At the r2SCAN meta-GGA level, In<sub>Si</sub> in Mg<sub>2</sub>GeSiN<sub>4</sub> [Pmn2<sub>1</sub>] (1 out of 4) shows a cell spin magnetic moment of 1 Bohr magnetons and a largest on-site spin moment of 0.187 Bohr magnetons. According to r2SCAN meta-GGA, Zr<sub>Hf</sub> in ScHfRuCo [P4mm] (1 out of 8) (remark: doubtful) has a cell spin magnetic moment of 2.936 Bohr magnetons. According to r2SCAN meta-GGA, vanadium substituting for Pt (next to 3 Se and 3 Te) in a sheet of Pt<sub>3</sub>Se<sub>4</sub>Te<sub>2</sub> (1 out of 9) has a cell spin magnetic moment of 1 Bohr magnetons and a largest on-site spin moment of 1.424 Bohr magnetons. According to mTASK, V<sub>Zn</sub><sup>×</sup> (site 2 of 2) in MgZn<sub>3</sub>Si<sub>2</sub>O<sub>8</sub> [C2] (28-atom supercell) has a cell spin magnetic moment of 2 Bohr magnetons and a largest on-site spin moment of 0.335 Bohr magnetons. At the HSE06+D3(BJ) level, Pb substituting for Ga (site 2 of 2) in InGaSe2 [Pmm2] (1 in 8) (remark: doubtful) shows a cell spin magnetic moment of 0.000 Bohr magnetons and a largest on-site spin moment of 0.000 Bohr magnetons. At the rVV10 level, the point defect N_S (site 1 of 6) in HfZrTiS6 [P3m1, trigonal] (1 in every 24 substituted) (remark: doubtful) shows a cell spin magnetic moment of 0.319 Bohr magnetons and a largest on-site spin moment of 0.042 Bohr magnetons. At the r2SCAN+D3(BJ)-ATM level, Br substituting for O (site 4 of 8) in SiO2 [C2/m] (1 in 24) shows a cell spin magnetic moment of 1 Bohr magnetons and a largest on-site spin moment of 0.241 Bohr magnetons. At the LDA+U level, Bi<sub>Ti</sub> in SrTiF<sub>6</sub> [Fm-3m] (1 out of 4) shows a cell spin magnetic moment of 1 Bohr magnetons and a largest on-site spin moment of 0.232 Bohr magnetons. According to PBEsol+D3, Cd<sub>Ga</sub> (site 2 of 2) in β-Ga<sub>2</sub>Se<sub>3</sub> [Cc] (1 out of 20) (remark: doubtful: the moment doesn't fit the electron count, so bands are partly filled on this k-mesh) has a cell spin magnetic moment of 0.750 Bohr magnetons and a largest on-site spin moment of 0.283 Bohr magnetons. According to HLE16, V<sub>S</sub><sup>×</sup> (site 6 of 7) in Hf<sub>2</sub>Zr<sub>2</sub>S<sub>7</sub>Se [P3m1] (48-atom supercell) (remark: doubtful) has a cell spin magnetic moment of 1.951 Bohr magnetons. According to DFT (PBEsol), Mn<sub>Rh</sub> in HfRhNi<sub>2</sub> [P4/mmm] (1 out of 8) (remark: doubtful: two programs disagree under PBEsol) has a cell spin magnetic moment of 5.092 Bohr magnetons. According to N12, Nb<sub>Si</sub> in orthorhombic Ba<sub>2</sub>SiO<sub>4</sub> (1 out of 4) has a cell spin magnetic moment of 1 Bohr magnetons and a largest on-site spin moment of 0.363 Bohr magnetons. According to r2SCAN meta-GGA, Ta<sub>3</sub>MnGa<sub>2</sub>C<sub>2</sub> [P3m1] (remark: doubtful) has a cell spin magnetic moment of 11.88 Bohr magnetons. According to DFT (PBEsol), a neutral Cs vacancy in Cs2CuMnCl6 [I4/mmm] (30-atom cell) has a cell spin magnetic moment of 11 Bohr magnetons and a largest on-site spin moment of 3.637 Bohr magnetons. At the r2SCAN meta-GGA level, Mn<sub>Sb</sub> in SnSb<sub>2</sub>Te<sub>4</sub> [R-3m] (1 out of 8) (remark: doubtful: the moment doesn't fit the electron count, so bands are partly filled on this k-mesh) shows a cell spin magnetic moment of 4.667 Bohr magnetons and a largest on-site spin moment of 4.514 Bohr magnetons. At the GAM level, In<sub>Zn</sub> in ZnTiSiO<sub>5</sub> [Cc] (1 out of 4) shows a cell spin magnetic moment of 1 Bohr magnetons and a largest on-site spin moment of 0.708 Bohr magnetons.